DFT results

## RbBr [Pm-3m, no. 221], (001) in-plane biaxial strain of +2%, no out-of-plane cell relaxation
optB88-vdW results
E_strain: 4.104 meV atom⁻¹
⟨σ∥⟩ (tension positive): 0.876 GPa

## WSSe [P-3m1], +2% uniaxial strain along [11-20]
SevenNet-0+D3(BJ) (machine-learned potential) results
E_strain: 2.620 meV atom⁻¹
uniaxial stress (tension positive): 2.254 GPa

## InGaAl2N4 [I-4, no. 82], +2.4% uniaxial strain parallel to [100]
r²SCAN+D3(BJ)-ATM results
E_strain: 3.577 meV atom⁻¹
uniaxial stress (tension positive): 4.225 GPa

## GeS [R3m, no. 160], -2% uniaxial strain parallel to [0001]
PBEsol results
E_strain: 1.284 meV atom⁻¹
uniaxial stress (tension positive): -0.990 GPa

## A7 Sb, (0001) in-plane biaxial strain of +2.4%, no out-of-plane cell relaxation
r2SCAN results
E_strain: 13.42 meV atom⁻¹
⟨σ∥⟩ (tension positive): 2.704 GPa

## Ba2InTaO6 [P4/mmm], -1.5% biaxial strain in the (110) plane, other dimensions held
PET-OMat-S (machine-learned potential) results
E_strain: 6.709 meV atom⁻¹
⟨σ∥⟩ (tension positive): -4.998 GPa

## GeSi3 [P-4m2, no. 115], (100) in-plane biaxial strain of -1.5%
PBEsol results
E_strain: 5.769 meV atom⁻¹
⟨σ∥⟩ (tension positive): -2.996 GPa

## SnWO5 [Pmc21, no. 26], +2% uniaxial strain parallel to [001]
MACE-MPA-0 (machine-learned potential) results
E_strain: 0.768 meV atom⁻¹
uniaxial stress (tension positive): 0.750 GPa

## Al4P3Sb [R3m], +2% uniaxial strain along [0001]
PET-MAD-S 1.6+D3(BJ) (machine-learned potential) results
E_strain: 3.449 meV atom⁻¹
uniaxial stress (tension positive): 2.553 GPa

## Li8VO6 [R-3, no. 148], (0001) in-plane biaxial strain of -1%
SevenNet-0 (machine-learned potential) results
E_strain: 1.016 meV atom⁻¹
⟨σ∥⟩ (tension positive): -1.948 GPa

## 2H-SiGe, (0001) in-plane biaxial strain of -2.4%
Tersoff (force field) results
E_strain: 15.70 meV atom⁻¹
⟨σ∥⟩ (tension positive): -5.123 GPa

## GeSn5 [P3m1, no. 156], -1.5% uniaxial strain parallel to [0001]
GFN1-xTB (tight binding) results
E_strain: 1.271 meV atom⁻¹
uniaxial stress (tension positive): -0.675 GPa

## CdZnTe2 [R3m], +2.4% shear strain between [1-100] and [0001]
PBEsol results
E_strain: 0.873 meV atom⁻¹
tangential stress: 0.372 GPa

## C15 CaAl2, (001) in-plane biaxial strain of +3%, no out-of-plane cell relaxation
PET-OMAD-S (machine-learned potential) results
E_strain: 14.70 meV atom⁻¹
⟨σ∥⟩ (tension positive): 3.478 GPa

## InS [Pnnm], +4.5% shear strain between [100] and [001]
r2SCAN results
E_strain: 3.099 meV atom⁻¹
tangential stress: 0.875 GPa

## SnSi4C5 [R3m, no. 160], (10-10) in-plane biaxial strain of +2.4%
LDA results
remark: doubtful
E_strain: 19.13 meV atom⁻¹

## NiPt [P-6m2, no. 187], +2.4% uniaxial strain parallel to [0001]
vdW-DF-C09 results
remark: doubtful
E_strain: 7.655 meV atom⁻¹

## Fe2PtNi9 [P4/mmm], +4.5% biaxial strain in the (100) plane
MACE-MPA-0 (machine-learned potential) results
E_strain: 30.80 meV atom⁻¹
⟨σ∥⟩ (tension positive): 8.303 GPa

## hexagonal LaBr3, (0001) in-plane biaxial strain of +1.2%
vdW-DF2 results
E_strain: 0.746 meV atom⁻¹
⟨σ∥⟩ (tension positive): 0.280 GPa

## WO3 [Im-3, no. 204], +5.4% shear, axes [001] and [110]
PBE results
E_strain: 8.752 meV atom⁻¹
tangential stress: 3.697 GPa

## ZnO, -0.8% uniaxial strain parallel to [1-100]
Tersoff (force field) results
E_strain: 0.321 meV atom⁻¹
uniaxial stress (tension positive): -1.054 GPa

## RbPb2PBr2 [P-6m2, no. 187], (0001) in-plane biaxial strain of +1%
PBEsol results
E_strain: 0.884 meV atom⁻¹
⟨σ∥⟩ (tension positive): 0.489 GPa

## InGa3P4 [R3m], +1.6% biaxial strain in the (11-20) plane
GFN1-xTB (tight binding) results
E_strain: 5.184 meV atom⁻¹
⟨σ∥⟩ (tension positive): 2.208 GPa

## rock-salt AgCl [Fm-3m], -3% biaxial strain in the (111) plane
PBE+D3(BJ) results
E_strain: 2.287 meV atom⁻¹
⟨σ∥⟩ (tension positive): -0.630 GPa